## bare TiN(100), reaction MoCl5 → MoCl4* + Cl* at a full inhibitor layer of hexanethiol (bound by HexSH → C6H13S* + ½ H2; 5.6 per nm²), less one molecule per cell,, 1.78 nm² cell, gas at 10 Pa
transition-state theory on optB88-vdW//r²SCAN+rVV10 results
remark: not checked against measurements; from a constrained structure, not a true saddle; the adsorbed precursor is ionized, so this holds only at about one per cell; the inhibitors move aside, over an unknown barrier; the top may be a constrained point on the way into the layer; with estimated vibrations
common logarithm of the forward reaction rate coefficient (per second, from the adsorbed state) at 400 °C: 6.8

## W(110) (clean surface), reaction Mo(NtBu)2(NMe2)2 → Mo(NtBu)(NMe2)2* + NtBu* (Mo(NtBu)2(NMe2)2 = bis(tert-butylimido)bis(dimethylamido)molybdenum) at a full inhibitor layer of aniline (bound by aniline → C6H6N* + ½ H2; 2.7 per nm²), less one molecule per cell,, surface cell area 1.48 nm², p = 10 Pa
transition-state theory on rev-vdW-DF2//r²SCAN+rVV10 results
remark: not checked against measurements; from a constrained structure, not a true saddle; with estimated vibrations
common logarithm of the forward reaction rate coefficient (per second, from the adsorbed state) at 250 °C: -13.8

## amorphous TiO2 (4.1 OH nm⁻²) after the ligand exchange O-H* + RuCp2 → O-Ru(C5H5)* + CpH, reaction Ru(C5H5)* + H2 → RuH* + CpH, surface cell area 1.46 nm², p = 10 Pa
transition-state theory on HSE06-D3(BJ)//r²SCAN+rVV10 results
remark: not checked against measurements; a higher saddle may lie on the way; includes a rearrangement of the surface; one patch of a glass that a learned potential made; the adsorbed and transition states count from slightly different forms of the surface; the reference surface relaxed to a lower form; with estimated vibrations
common logarithm of the forward reaction rate coefficient (per second, from the adsorbed state) at 250 °C: -0.9

## amorphous WO3 with 4.1 OH per nm² (a model of tungsten's native oxide), reaction O-[C5H13O2Si]* + MoO2Cl2 → O-MoO2Cl* + [C5H13O2Si]Cl at a full inhibitor layer of trimethoxy(propyl)silane (bound by Si(nPr)(OMe)3 + H* → SiC5H13O2* + CH4O; 2.0 per nm²), 1.46 nm² cell, gas at 10 Pa
transition-state theory on ωB97M-V//r²SCAN+rVV10 results
remark: not checked against measurements; an unconfirmed saddle; one patch of a glass that a learned potential made; with estimated vibrations
common logarithm of the forward reaction rate coefficient (per second, from the adsorbed state) at 400 °C: -1.8

## amorphous HfO2 film surface with an areal OH density of 6.7/nm², reaction O-H* + HfCl4 → O-HfCl3* + HCl at a full inhibitor layer of butylphosphonic acid (bound by BuPO3H2 + OH* → PC4H10O3* + H2O; 3.3 per nm²), surface cell area 1.19 nm², p = 10 Pa
transition-state theory on ωB97M-V//r²SCAN+rVV10 results
remark: not checked against measurements; one patch of a glass that a learned potential made; the top may be a constrained point on the way into the layer; with estimated vibrations
common logarithm of the forward reaction rate coefficient (per second, from the adsorbed state) at 250 °C: 2.7

## Ir(111) (clean surface), reaction RuCp2 → Ru(C5H5)* + C5H5* (RuCp2 = bis(cyclopentadienyl)ruthenium), surface cell area 1.02 nm², p = 10 Pa
transition-state theory on optB88-vdW//r²SCAN+rVV10 results
remark: r2SCAN+rVV10 missed its lab check on sticking probabilities; crowded by its periodic images; from a constrained structure, not a true saddle; the adsorbed molecule has a nearly broken bond; with estimated vibrations
common logarithm of the forward reaction rate coefficient (per second, from the adsorbed state) at 250 °C: -0.6

## amorphous SiO2 with 4.1 OH per nm², reaction O-[C3H9Si]* + Co(iPr-amd)2 → O-Co(iPr-amd)* + [C3H9Si]iPr-amd (Co(iPr-amd)2 = bis(N,N'-diisopropylacetamidinato)cobalt) at a full inhibitor layer of (dimethylamino)trimethylsilane (bound by SiMe3(NMe2) + H* → SiC3H9* + C2H7N; 2.8 per nm²), less one molecule per cell,, 1.45 nm² cell, gas at 10 Pa
transition-state theory on rev-vdW-DF2//r²SCAN+rVV10 results
remark: not checked against measurements; a higher saddle may lie on the way; an unconfirmed saddle; one patch of a glass that a learned potential made; the slab has a lower form; with estimated vibrations
common logarithm of the forward reaction rate coefficient (per second, from the adsorbed state) at 250 °C: -23.5

## amorphous Al2O3 with 7.2 OH per nm², reaction O-[C5H10F3Si]* + MoO2Cl2 → O-MoOCl2(O[C5H10F3Si])* at a full inhibitor layer of (dimethylamino)dimethyl(3,3,3-trifluoropropyl)silane (bound by SiMe2(C2H4CF3)(NMe2) + H* → SiC5H10F3* + C2H7N; 1.8 per nm²), 1.11 nm² cell, gas at 10 Pa
transition-state theory on optB88-vdW//r²SCAN+rVV10 results
remark: not checked against measurements; one patch of a glass that a learned potential made; the slab has a lower form; with estimated vibrations
common logarithm of the forward reaction rate coefficient (per second, from the adsorbed state) at 400 °C: 2.4

## disordered RuO2 layer on Ru(0001), with 3.8 OH per nm² (a model of ruthenium's native oxide), reaction O-[C3H9Si]* + Ru(EtCp)2 → O-Ru(EtCp)* + [C3H9Si]EtCp (Ru(EtCp)2 = bis(ethylcyclopentadienyl)ruthenium) at a full inhibitor layer of (dimethylamino)trimethylsilane (bound by SiMe3(NMe2) + H* → SiC3H9* + C2H7N; 2.5 per nm²), less one molecule per cell,, 1.57 nm² cell, gas at 10 Pa
transition-state theory on optB88-vdW//r²SCAN+rVV10 results
remark: not checked against measurements; a structure isn't fully relaxed; from a constrained structure, not a true saddle; its electronic state is in doubt; one patch of a glass that a learned potential made; other bonds change too; with estimated vibrations
common logarithm of the forward reaction rate coefficient (per second, from the adsorbed state) at 250 °C: -20.5

## 0.25 ML O(hcp)/Ru(0001) in the (2×2) phase, reaction [C2H6N]* + Ru(EtCp)2 → EtCp* + [C2H6N]Ru(EtCp) (Ru(EtCp)2 = bis(ethylcyclopentadienyl)ruthenium) at a full inhibitor layer of (dimethylamino)trimethylsilane (bound by SiMe3(NMe2) → SiC3H9* + C2H6N*; 1.1 per nm²), surface cell area 1.76 nm², p = 10 Pa
transition-state theory on optB88-vdW//r²SCAN+rVV10 results
remark: not checked against measurements; a lower path may exist; a structure isn't fully relaxed; from a constrained structure, not a true saddle; with estimated vibrations
common logarithm of the forward reaction rate coefficient (per second, from the adsorbed state) at 250 °C: -17.2

## amorphous Ta2O5 with 4.7 OH per nm², reaction O-H* + Ru(cymene)(chd) → O-Ru(chd)(cymene·H)* (Ru(cymene)(chd) = (1,3-cyclohexadiene)(p-cymene)ruthenium), 1.27 nm² cell, gas at 10 Pa
transition-state theory on HSE06-D3(BJ)//r²SCAN+rVV10 results
remark: r2SCAN+rVV10 missed its lab check on sticking probabilities; a lower path may exist; one patch of a glass that a learned potential made; the slab has a lower form; with estimated vibrations
common logarithm of the forward reaction rate coefficient (per second, from the adsorbed state) at 250 °C: -4.0

## native oxide of Co metal (wurtzite CoO(0001) model, 5.7 bridging OH groups per nm²), reaction O-H* + Ru(EtCp)2 → O-Ru(EtCp)* + EtCpH (Ru(EtCp)2 = bis(ethylcyclopentadienyl)ruthenium) at a full inhibitor layer of 3-hexyne (bound by hexyne + H* → C6H11*; 2.8 per nm²), surface cell area 1.40 nm², p = 10 Pa
transition-state theory on HSE06-D3(BJ)//r²SCAN+rVV10 results
remark: not checked against measurements; from a constrained structure, not a true saddle; with estimated vibrations
common logarithm of the forward reaction rate coefficient (per second, from the adsorbed state) at 250 °C: -61.7

## β-Si3N4(0001) with 6.0 Cl and 6.0 NH per nm², reaction N-H* + HfCp(NMe2)3 → N-Hf(C5H5)(NMe2)2* + HNMe2 (HfCp(NMe2)3 = (cyclopentadienyl)tris(dimethylamido)hafnium), 1.50 nm² cell, gas at 10 Pa
transition-state theory on rev-vdW-DF2//r²SCAN+rVV10 results
remark: this method missed its lab check on sticking probabilities; a higher saddle may lie on the way; an unconfirmed saddle; an upper limit; with estimated vibrations
common logarithm of the forward reaction rate coefficient (per second, from the adsorbed state) at 250 °C: -23.7

## Mo(110) (clean surface), reaction [C6H13S]* + MoCl5 → Cl* + [C6H13S]MoCl4* at a full inhibitor layer of hexanethiol (bound by HexSH → C6H13S* + ½ H2; 5.9 per nm²), less one molecule per cell,, surface cell area 1.54 nm², p = 10 Pa
transition-state theory on rev-vdW-DF2//r²SCAN+rVV10 results
remark: not checked against measurements; from a constrained structure, not a true saddle; the adsorbed precursor is ionized, so this holds only at about one per cell; the reference layer relaxed to a lower form; the top may be a constrained point on the way into the layer; with estimated vibrations
common logarithm of the forward reaction rate coefficient (per second, from the adsorbed state) at 400 °C: 3.1

## bare cubic TaN(100), distorted, reaction BuSH → SBu* + H* (by S-H scission, with the H going to the surface's N; BuSH = butanethiol), 1.54 nm² cell, gas at 10 Pa
transition-state theory on optB88-vdW//r²SCAN+rVV10 results
remark: r2SCAN+rVV10 missed its lab check on sticking probabilities; a structure isn't fully relaxed; its electronic state is in doubt; the ideal slab's distortion is peculiar to this cell; with estimated vibrations
common logarithm of the forward reaction rate coefficient (per second, from the adsorbed state) at 250 °C: 9.3

## Cu(111) (clean surface), reaction [C4H9S]* + Ru(EtCp)(dmpd) → dmpd* + [C4H9S]Ru(EtCp) (Ru(EtCp)(dmpd) = (2,4-dimethylpentadienyl)(ethylcyclopentadienyl)ruthenium) at a full inhibitor layer of butanethiol (bound by BuSH → C4H9S* + ½ H2; 6.1 per nm²), less one molecule per cell,, surface cell area 1.48 nm², p = 10 Pa
transition-state theory on optB88-vdW//r²SCAN+rVV10 results
remark: not checked against measurements; an inhibitor lifts off the surface, over an unknown barrier; from a constrained structure, not a true saddle; its electronic state is in doubt; with estimated vibrations
common logarithm of the forward reaction rate coefficient (per second, from the adsorbed state) at 250 °C: -31.1

## hydroxylated monoclinic ZrO2(-111), with 4.5 bridging OH per nm², reaction O-H* + MoO2(acac)2 → O-MoO(OH)(acac)2* (MoO2(acac)2 = bis(acetylacetonato)dioxomolybdenum), 1.33 nm² cell, gas at 10 Pa
transition-state theory on optB88-vdW//r²SCAN+rVV10 results
remark: r2SCAN+rVV10 missed its lab check on sticking probabilities; crowded by its periodic images; includes a rearrangement of the surface; with estimated vibrations
common logarithm of the forward reaction rate coefficient (per second, from the adsorbed state) at 250 °C: 0.4

## amorphous MoO3 with 4.1 × 10¹⁴ OH/cm² (model of Mo native oxide), reaction O-H* + Mo(MeCp)(CO)2(NO) → O-Mo(CO)2(NO)* + MeCpH (Mo(MeCp)(CO)2(NO) = dicarbonyl(methylcyclopentadienyl)(nitrosyl)molybdenum), surface cell area 1.46 nm², p = 10 Pa
transition-state theory on optB88-vdW//r²SCAN+rVV10 results
remark: r2SCAN+rVV10 missed its lab check on sticking probabilities; a higher saddle may lie on the way; a lower path may exist; a spin crossing wasn't calculated; one patch of a glass that a learned potential made; with estimated vibrations
common logarithm of the forward reaction rate coefficient (per second, from the adsorbed state) at 250 °C: 0.0

## hydroxylated hexagonal La2O3(0001), with 10.0 OH per nm², reaction HfCl4 → HfCl3* + Cl* at a full inhibitor layer of aniline (bound by aniline + OH* → C6H6N* + H2O; 3.3 per nm²), 1.20 nm² cell, gas at 10 Pa
transition-state theory on HSE06-D3(BJ)//r²SCAN+rVV10 results
remark: not checked against measurements; from a constrained structure, not a true saddle; other bonds change too; the slab has a lower form; the surface has many forms, and lower ones may exist; the top may be a constrained point on the way into the layer; with estimated vibrations
common logarithm of the forward reaction rate coefficient (per second, from the adsorbed state) at 250 °C: 6.0

## hydrogen-passivated Si0.5Ge0.5(100)-(2×1) surface with a single H on every dimer atom, reaction Si-H* + HfCp(NMe2)3 → Si-NMe2* + HfH(C5H5)(NMe2)2 (HfCp(NMe2)3 = (cyclopentadienyl)tris(dimethylamido)hafnium), surface cell area 1.22 nm², p = 10 Pa
transition-state theory on HSE06-D3(BJ)//r²SCAN+rVV10 results
remark: r2SCAN+rVV10 missed its lab check on sticking probabilities; one random arrangement of the alloy; with estimated vibrations
common logarithm of the forward reaction rate coefficient (per second, from the adsorbed state) at 250 °C: 3.1

## bare Pt(111), reaction [C5H4N]* + Ru(tmm)(CO)3 → [C5H4N]Ru(tmm)(CO)2* + CO (Ru(tmm)(CO)3 = tricarbonyl(trimethylenemethane)ruthenium) at a full inhibitor layer of pyridine (bound by pyridine → C5H4N* + ½ H2; 4.2 per nm²), less one molecule per cell,, 1.67 nm² cell, gas at 10 Pa
transition-state theory on optB88-vdW//r²SCAN+rVV10 results
remark: not checked against measurements; from a constrained structure, not a true saddle; with estimated vibrations
common logarithm of the forward reaction rate coefficient (per second, from the adsorbed state) at 250 °C: -26.2

## bare CoSi2(111), ending in a Si-Co-Si trilayer, reaction [C5H14NSi]* + Ru(tmm)(CO)3 → [C5H14NSi]Ru(tmm)(CO)2* + CO (Ru(tmm)(CO)3 = tricarbonyl(trimethylenemethane)ruthenium) at a full inhibitor layer of (dimethylamino)trimethylsilane (bound by SiMe3(NMe2) → SiC5H14N* + H*; 2.7 per nm²), 1.10 nm² cell, gas at 10 Pa
transition-state theory on optB88-vdW//r²SCAN+rVV10 results
remark: not checked against measurements; from a constrained structure, not a true saddle; with estimated vibrations
common logarithm of the forward reaction rate coefficient (per second, from the adsorbed state) at 250 °C: -22.2

## H/Ge(100)-(2×1) at one H per dimer atom, reaction HfCl4 → HfCl3* + Cl*, surface cell area 1.28 nm², p = 10 Pa
transition-state theory on HSE06-D3(BJ)//r²SCAN+rVV10 results
remark: r2SCAN+rVV10 missed its lab check on sticking probabilities; with estimated vibrations
common logarithm of the forward reaction rate coefficient (per second, from the adsorbed state) at 250 °C: -5.1

## bare WC(0001), ending in W, reaction [C4H12NSi]* + Hf(NMe2)4 → NMe2* + [C4H12NSi]Hf(NMe2)3* (Hf(NMe2)4 = tetrakis(dimethylamido)hafnium) at a full inhibitor layer of (dimethylamino)trimethylsilane (bound by SiMe3(NMe2) → SiC4H12N* + CH3*; 1.1 per nm²), 0.88 nm² cell, gas at 10 Pa
transition-state theory on optB88-vdW//r²SCAN+rVV10 results
remark: not checked against measurements; from a constrained structure, not a true saddle; with estimated vibrations
common logarithm of the forward reaction rate coefficient (per second, from the adsorbed state) at 250 °C: -25.2